Simulation summary

| compound | symmetry | case | method | result |
|---|---|---|---|---|
| Y₆CoBr₁₀ | P1̄ | -3% uniaxial strain along [100], other dimensions held | GGA-PBEsol | maximum local spin moment 0.128 μB; energy relative to the unstrained structure 4.232 meV atom⁻¹; applied uniaxial stress (σ > 0 for tension) -1.446 GPa |
| Cs₂Mn₃O₄ | C2/c | - | r²SCAN | maximum local spin moment 4.390 μB |
| NbTiO₄ | I4̄m2 | - | WC | maximum local spin moment 0.365 μB |
| Mg₇Gd₆Cu₁₆ | Fm3̄m | - | PBE+U | maximum local spin moment 7.000 μB |